First-principles data

compound  system  theory  remark  result
C_i beneath the ferromagnetic Ni(111) surface  2.1 C atoms/nm², most stable site 2.15 to 4.3 Å deep  BEEF-vdW on rescaled rev-vdW-DF2 geometries  the same calculation in rev-vdW-DF2 missed its lab check on pure metals  energy of absorption of carbon with respect to gaseous CH4 minus 2 H2 (negative when exothermic) 2.02 eV; energy referenced to carbon adsorbed on the surface -0.21 eV
subsurface interstitial Cl under the Al-terminated θ-CuAl2(001) surface  1.4 Cl atoms/nm², most stable site 2.15 to 5 Å deep  RPBE on rescaled rev-vdW-DF2 geometries  the same calculation in rev-vdW-DF2 missed its lab check on pure metals; metastable, as a structure with a displaced host atom lies lower  absorption energy E_abs of Cl referenced to HCl(g) − 1/2 H2(g) (negative when exothermic) 2.73 eV; energy referenced to chlorine adsorbed on the surface 4.02 eV
P absorbed interstitially just under the (111) surface of Pt  2.1 P atoms/nm², most stable site 2.15 to 4.3 Å deep  r2SCAN+rVV10 on rescaled rev-vdW-DF2 geometries  the same calculation in rev-vdW-DF2 missed its lab check on pure metals; a whole plane shifted sideways, so it may depend on the slab's size  E_abs(P) vs. PH3(g) − 3/2 H2(g) (exothermic if < 0) 0.05 eV; energy referenced to phosphorus adsorbed on the surface 2.54 eV
subsurface C interstitial in TiSi(210) (Si/Ti termination)  axes b < c < a, 1.0 C atoms/nm², most stable site up to 2.15 Å deep  r2SCAN+rVV10 on rescaled rev-vdW-DF2 geometries  the same calculation in rev-vdW-DF2 missed its lab check on pure metals; a host atom moved far off its site  energy of absorption of carbon with respect to gaseous CH4 minus 2 H2 (negative when exothermic) 2.14 eV; energy referenced to carbon adsorbed on the surface -0.32 eV
subsurface interstitial S under the Si-terminated C49-TiSi2(021) surface  axes a < c < b, 1.2 S atoms/nm², most stable site up to 2.37 Å deep  rev-vdW-DF2  this method missed its lab check on pure metals; the real surface would probably be partly covered by its own adatoms; a host atom moved far off its site; metastable, as a structure with a displaced host atom lies over 1 eV lower  absorption energy (S referenced to gas-phase H2S − H2, negative = exothermic) 2.50 eV; energy referenced to sulfur adsorbed on the surface 4.50 eV
subsurface chlorine occupying an interstitial position in Si-terminated TaSi2(10-12)  1.0 Cl atoms/nm², most stable site 2.15 to 4.3 Å deep  RPBE on rescaled rev-vdW-DF2 geometries  the same calculation in rev-vdW-DF2 missed its lab check on pure metals; metastable, as a structure with a displaced host atom lies over 1 eV lower  absorption energy E_abs of Cl referenced to HCl(g) − 1/2 H2(g) (negative when exothermic) 7.40 eV
subsurface sulfur occupying an interstitial position in Si-terminated Mo3Si(110)  1.5 S atoms/nm², most stable site up to 2.15 Å deep  RPBE on rescaled rev-vdW-DF2 geometries  the same calculation in rev-vdW-DF2 missed its lab check on pure metals; a host atom moved far off its site; metastable, as a structure with a displaced host atom lies lower  absorption energy (S referenced to gas-phase H2S − H2, negative = exothermic) 3.14 eV; energy referenced to sulfur adsorbed on the surface 4.52 eV
subsurface C interstitial in Ti5Si3(0001) (Si/Ti termination)  2.1 C atoms/nm², most stable site up to 2.15 Å deep  rev-vdW-DF2  this method missed its lab check on pure metals  energy of absorption of carbon with respect to gaseous CH4 minus 2 H2 (negative when exothermic) -1.46 eV; energy referenced to carbon adsorbed on the surface -2.29 eV
subsurface C_i at the Ni-terminated δ-Ni2Si(100) surface  axes b < a < c, 1.9 C atoms/nm², most stable site up to 2.15 Å deep  rev-vdW-DF2  this method missed its lab check on pure metals; the clean slab may be magnetic  energy of absorption of carbon with respect to gaseous CH4 minus 2 H2 (negative when exothermic) 2.84 eV
subsurface N_i at the Al-terminated γ-TiAl(110) surface  indices of the four-atom cell, 1.5 N atoms/nm², most stable site up to 2.15 Å deep  BEEF-vdW on rescaled rev-vdW-DF2 geometries  the same calculation in rev-vdW-DF2 missed its lab check on pure metals  E_abs(N) vs. NH3(g) − 3/2 H2(g) (exothermic if < 0) -1.15 eV; energy referenced to nitrogen adsorbed on the surface -0.12 eV
subsurface interstitial H under the Ir(111) surface  1.7 H atoms/nm², most stable site 2.15 to 4.3 Å deep  BEEF-vdW on rescaled rev-vdW-DF2 geometries  -  E_abs(H) vs. ½ H2(g) (exothermic if < 0) 1.17 eV
subsurface interstitial S in stepped Ru(10-15)  1.0 S atoms/nm², most stable site up to 2.15 Å deep  r2SCAN+rVV10 on rescaled rev-vdW-DF2 geometries  the same calculation in rev-vdW-DF2 missed its lab check on pure metals; a host atom moved far off its site; metastable, as a structure with a displaced host atom lies lower  absorption energy (S referenced to gas-phase H2S − H2, negative = exothermic) 1.21 eV; energy referenced to sulfur adsorbed on the surface 4.21 eV
subsurface sulfur occupying an interstitial position in Si-terminated PtSi(011)  axes b < a < c, 1.3 S atoms/nm², most stable site 2.37 to 4.73 Å deep  RPBE on rescaled rev-vdW-DF2 geometries  the same calculation in rev-vdW-DF2 missed its lab check on pure metals; metastable, as a structure with a displaced host atom lies lower  absorption energy (S referenced to gas-phase H2S − H2, negative = exothermic) 3.73 eV; energy referenced to sulfur adsorbed on the surface 4.34 eV
subsurface interstitial O under the Rh(100) surface  1.7 O atoms/nm², most stable site up to 2.15 Å deep  RPBE on rescaled rev-vdW-DF2 geometries  the same calculation in rev-vdW-DF2 missed its lab check on pure metals  absorption energy (O referenced to gas-phase H2O − H2, negative = exothermic) 2.99 eV; energy referenced to oxygen adsorbed on the surface 2.34 eV
subsurface interstitial H under the Mo(111) surface  1.9 H atoms/nm², most stable site 2.15 to 4.3 Å deep  RPBE on rescaled rev-vdW-DF2 geometries  -  E_abs(H) vs. ½ H2(g) (exothermic if < 0) 0.59 eV
subsurface Cl interstitial in CoSi2(110) (Co/Si termination)  1.2 Cl atoms/nm², most stable site 2.15 to 4.3 Å deep  BEEF-vdW on rescaled rev-vdW-DF2 geometries  the same calculation in rev-vdW-DF2 missed its lab check on pure metals; metastable, as a structure with a displaced host atom lies over 1 eV lower  absorption energy E_abs of Cl referenced to HCl(g) − 1/2 H2(g) (negative when exothermic) 4.95 eV; energy referenced to chlorine adsorbed on the surface 5.90 eV
N absorbed interstitially just under the (0001) surface of Ti  1.9 N atoms/nm², most stable site 2.15 to 4.3 Å deep  r2SCAN+rVV10 on rescaled rev-vdW-DF2 geometries  the same calculation in rev-vdW-DF2 missed its lab check on pure metals; magnetic, but relaxed without spin  E_abs(N) vs. NH3(g) − 3/2 H2(g) (exothermic if < 0) -3.48 eV; energy referenced to nitrogen adsorbed on the surface -1.07 eV
subsurface H interstitial in RuAl(110) (Al/Ru termination)  1.3 H atoms/nm², most stable site 2.15 to 4.3 Å deep  rev-vdW-DF2  this method missed its lab check on pure metals  E_abs(H) vs. ½ H2(g) (exothermic if < 0) 0.37 eV; energy referenced to hydrogen adsorbed on the surface 1.04 eV
subsurface interstitial P under the Si-terminated tetragonal WSi2(112) surface  1.2 P atoms/nm², most stable site 2.15 to 4.3 Å deep  RPBE on rescaled rev-vdW-DF2 geometries  the same calculation in rev-vdW-DF2 missed its lab check on pure metals; metastable, as a structure with a displaced host atom lies over 1 eV lower  E_abs(P) vs. PH3(g) − 3/2 H2(g) (exothermic if < 0) 5.73 eV; energy referenced to phosphorus adsorbed on the surface 6.47 eV
interstitial F in the subsurface region of the Si-terminated h-MoSi2(10-11) surface  1.4 F atoms/nm², most stable site up to 2.15 Å deep  r2SCAN+rVV10 on rescaled rev-vdW-DF2 geometries  the same calculation in rev-vdW-DF2 missed its lab check on pure metals  absorption energy E_abs of F referenced to HF(g) − 1/2 H2(g) (negative when exothermic) 3.31 eV; energy referenced to fluorine adsorbed on the surface 4.65 eV
subsurface N interstitial in RhAl(110) (Al/Rh termination)  1.3 N atoms/nm², most stable site 2.15 to 4.3 Å deep  RPBE on rescaled rev-vdW-DF2 geometries  the same calculation in rev-vdW-DF2 missed its lab check on pure metals  E_abs(N) vs. NH3(g) − 3/2 H2(g) (exothermic if < 0) 3.88 eV; energy referenced to nitrogen adsorbed on the surface 2.42 eV